DFT results

Compound & Symmetry & Functional & Result \\
\hline
Ca₅Ir₃O₁₂ & P6̄2m & DFT-r2SCAN & nearest neighbours (Ir–O) 1.95 Å; nearest neighbours (Ca–O) 2.38 Å \\
LiTlCl4 & C2/m & r²SCAN+rVV10 & nearest neighbours (Tl–Cl) 2.48 Å; nearest neighbours (Li–Cl) 2.54 Å \\
Sr₂Ag₂NiO₂Se₂ & I4/mmm & DFT-r2SCAN & nearest neighbours (Ni–O) 2.05 Å; nearest neighbours (Sr–O) 2.58 Å; nearest neighbours (Ag–Se) 2.77 Å \\
BiNiSe & P213 & DFT-r2SCAN & nearest neighbours (Ni–Se) 2.49 Å; nearest neighbours (Bi–Ni) 2.66 Å \\
La₃B₂N₄ & Immm & DFT-r2SCAN & nearest neighbours (B–N) 1.48 Å; nearest neighbours (La–N) 2.55 Å \\
PdVSe4 & C2/m & r²SCAN+rVV10 & nearest neighbours (V–Se) 2.50 Å; nearest neighbours (Pd–Se) 2.52 Å \\
Ba₂YCu₂CoO₇ & Pmmm & DFT-r2SCAN & nearest neighbours (Co–O) 1.77 Å; nearest neighbours (Cu–O) 1.93 Å; nearest neighbours (Y–O) 2.40 Å; nearest neighbours (Ba–O) 2.76 Å \\
BiIrS₂ & P3m1 & r²SCAN+rVV10 & nearest neighbours (Ir–S) 2.34 Å; nearest neighbours (Bi–S) 2.67 Å \\
Ca₅Ga₂As₆ & Pbam & DFT-r2SCAN & nearest neighbours (Ga–As) 2.47 Å; nearest neighbours (As–As) 2.49 Å; nearest neighbours (Ca–As) 2.98 Å \\
BaRu₂O₆ & P3̄1m & DFT-r2SCAN & nearest neighbours (Ru–O) 1.94 Å; nearest neighbours (Ba–O) 2.68 Å \\
HfSiTe4 & Cmc21 & r²SCAN+rVV10 & nearest neighbours (Si–Te) 2.62 Å; nearest neighbours (Te–Te) 2.74 Å; nearest neighbours (Hf–Si) 2.77 Å \\
CeRh₂P₂ & P4/nmm & DFT-r2SCAN & nearest neighbours (Rh–P) 2.34 Å; nearest neighbours (Ce–P) 3.10 Å \\
Ni2FeO2(BO3) & Pbam & r²SCAN+U & nearest neighbours (B–O) 1.37 Å; nearest neighbours (Ni–O) 1.96 Å; nearest neighbours (Fe–O) 1.97 Å \\
AgSn₂Te₄ & R3̄m & r²SCAN+rVV10 & nearest neighbours (Ag–Te) 2.93 Å; nearest neighbours (Sn–Te) 2.94 Å \\
tetragonal platinous oxide & - & DFT-r2SCAN & nearest neighbours (Pt–O) 2.04 Å \\
Ti₄TaC₄ & I4/m & DFT-r2SCAN & nearest neighbours (Ti–C) 2.06 Å; nearest neighbours (Ta–C) 2.17 Å \\
Ta₂VTe₆ & C2/m & r²SCAN+rVV10 & nearest neighbours (Ta–Te) 2.65 Å; nearest neighbours (V–Te) 2.78 Å \\
Bi8Te9 & R-3m & r²SCAN+rVV10 & nearest neighbours (Bi–Bi) 3.04 Å; nearest neighbours (Bi–Te) 3.06 Å \\
AuVO₄ & Cc & r²SCAN+rVV10 & nearest neighbours (V–O) 1.70 Å; nearest neighbours (Au–O) 1.97 Å \\
3R-AgNiO2 & R-3m & DFT-r2SCAN & nearest neighbours (Ni–O) 1.95 Å; nearest neighbours (Ag–O) 2.08 Å \\
MnPdTe2 & R3m & r²SCAN+rVV10 & nearest neighbours (Pd–Te) 2.66 Å; nearest neighbours (Mn–Te) 2.67 Å \\
Sr3Gd4O9 & R3 & DFT-r2SCAN & nearest neighbours (Gd–O) 2.22 Å; nearest neighbours (Sr–O) 2.45 Å \\
Sr₄Mn₃O₁₀ & Cmce & r²SCAN+U & nearest neighbours (Mn–O) 1.79 Å; nearest neighbours (Sr–O) 2.41 Å \\
Sc5GeS4 & I4/m & DFT-r2SCAN & nearest neighbours (Sc–Ge) 2.63 Å; nearest neighbours (Sc–S) 2.63 Å \\